DFT results

Within r2SCAN, the MgMoN2(11-20) surface (P63/mmc) (film thickness 5.8 Å) is found to have a ⟨dNN⟩ of 1.985 Å, a vertical distance between the film's topmost and bottommost nuclei of 4.389 Å and a closest atom–atom distance of 1.875 Å.
Within r2SCAN, the B20 nickel monosilicide(001) surface (film thickness 4.5 Å) is found to have a ⟨dNN⟩ of 2.271 Å, a vertical distance between the film's topmost and bottommost nuclei of 2.818 Å and a closest atom–atom distance of 2.254 Å.
Within r2SCAN, the (010) surface plane of RbVO3 (rubidium metavanadate) (Pbcm) (film thickness 17.0 Å) is found to have a ⟨dNN⟩ of 1.931 Å, a vertical distance between the film's topmost and bottommost nuclei of 16.27 Å and a closest atom–atom distance of 1.632 Å.
A film with its surfaces parallel to the (010) planes of Au5Cu (~8 Å slab cut parallel to {11-20} of the hexagonal parent structure, with Pd occupying the outermost Au sites) was studied in PBEsol, where its ⟨dNN⟩ equals 2.611 Å, its geometric thickness (center to center of the outermost atoms) equals 6.974 Å and its distance from a substituted site to the nearest host atom in the film equals 2.512 Å.
the AgCu5(110) surface (P4/mmm) (film thickness 3.7 Å) was studied in r2SCAN, where its ⟨dNN⟩ equals 2.454 Å, its vertical distance between the film's topmost and bottommost nuclei equals 2.146 Å and its closest atom–atom distance equals 2.401 Å.
The (010) surface of Pd5Sn (C2/m) (8.0 Å film) was studied in r2SCAN, where its ⟨dNN⟩ equals 2.731 Å, its vertical distance between the film's topmost and bottommost nuclei equals 5.990 Å and its closest atom–atom distance equals 2.710 Å.
Within r²SCAN+rVV10, a 2D slab of GeSiS3 (P21/c) (N = 2 layers) is found to have a ⟨dNN⟩ of 2.179 Å, a geometric thickness (center to center of the outermost atoms) of 13.66 Å and an average spacing between neighboring layers of 6.790 Å.
the Hf5Bi4(001) surface (I4/m) (film thickness 3.8 Å) was studied in r2SCAN, where its ⟨dNN⟩ equals 2.911 Å, its vertical distance between the film's topmost and bottommost nuclei equals 3.031 Å and its closest atom–atom distance equals 2.907 Å.
The (100) surface of CaAg2SnS4 (I-42m) (6.1 Å film) was studied in HSE06, where its ⟨dNN⟩ equals 2.414 Å, its vertical distance between the film's topmost and bottommost nuclei equals 5.839 Å and its closest atom–atom distance equals 2.374 Å.
Within HSE06, the (001) surface of Rb2MoO2S2 (C2/c) (4.2 Å film) is found to have a ⟨dNN⟩ of 2.203 Å, a vertical distance between the film's topmost and bottommost nuclei of 3.338 Å and a closest atom–atom distance of 1.739 Å.
Within PBEsol, a film with its surfaces parallel to the (010) planes of Mn2Rh3Ge (thickness ≈ 13 Å, indices referred to the ordered cell, Fe substituted for the outermost Mn) is found to have a ⟨dNN⟩ of 2.534 Å, a geometric thickness (center to center of the outermost atoms) of 10.76 Å and a distance from a substituted site to the nearest host atom in the film of 2.578 Å.
Within r2SCAN, the RbAuCdS2(001) surface (Pcca) (film thickness 10.4 Å) is found to have a ⟨dNN⟩ of 2.527 Å, a vertical distance between the film's topmost and bottommost nuclei of 10.65 Å and a closest atom–atom distance of 2.306 Å.